First-principles data

## BiSbSeTe2 (R-3m), sheet, 2 layers
HISS+SOC results
conduction-band effective mass: 0.15 m_e

## CaCu$_{3}$Ge$_{3}$O$_{12}$Si (R$\bar{3}$)
DFT (PBEsol) results
remark: doubtful
conduction-band effective mass: 4.62 m_e

## Al4InP2Sb3 (Imm2)
SCAN+rVV10 results
conduction-band effective mass: 0.39 m_e

## BiSe$_{4}$Tl$_{5}$ (C2/m)
r2SCAN meta-GGA results
conduction-band effective mass: 0.22 m_e